DFT results

When Pb2Zn3STe4 in R3m is calculated with DFT-LDA, the formation energy per atom is -0.30 eV/atom. We ran rVV10 on V2BC in Amm2 and found that its formation energy per atom is -0.47 eV/atom. We ran mBEEF on the calcium hafnium nitride CaHfN2 in P4/nmm and found that its formation energy per atom is -1.60 eV/atom. When the lutetium gold oxide Lu3AuO6 in P-1 is calculated with hybrid DFT (HSE06), the formation energy per atom is -2.79 eV/atom. When Ga4AlSb5 in Imm2 is calculated with PET-OMAD-S (machine-learned potential), the formation energy per atom is -0.12 eV/atom. We ran DFT (PBEsol) on TiCu3In2 intermetallic in P4/mmm and found that its formation energy per atom is 0.00 eV/atom. When BeCdSi2Bi4 in I-4 is calculated with SG4, the formation energy per atom is 0.35 eV/atom. We ran AM05 on SrCaRh2Sn2 intermetallic in Imma (remark: doubtful: it includes the strain energy of another functional's geometry) and found that its formation energy per atom is -0.63 eV/atom. We ran DFT (PBEsol) on Ti2SbS in R3m and found that its formation energy per atom is -1.02 eV/atom. When the titanium tantalum vanadium carbide Ti2Ta3VC4 in C2 is calculated with PET-OMat-S (machine-learned potential), the formation energy per atom is -0.67 eV/atom. We ran PET-OMAD-S (machine-learned potential) on Sn4TeSeS6 in R3m and found that its formation energy per atom is -0.37 eV/atom. When Zr4Si2CN in P-3m1 is calculated with hybrid DFT (HSE06) (remark: doubtful: it includes the strain energy of another functional's geometry), the formation energy per atom is -1.05 eV/atom. We ran PET-OMat-S (machine-learned potential) on AgTaWMo intermetallic in Cmm2 and found that its formation energy per atom is 0.24 eV/atom. We ran hybrid DFT (HSE06) on Cs2WOCl5 in I4mm and found that its formation energy per atom is -1.67 eV/atom. When Cs2Sn2Te5S in P1 is calculated with DFT (PBEsol), the formation energy per atom is -0.50 eV/atom. We ran DFT (PBEsol) on TiNi in P4/nmm and found that its formation energy per atom is -0.32 eV/atom. Experiment gives TiNi (CsCl type, Pm-3m) a formation enthalpy of -15.9 kcal/mol (298 K).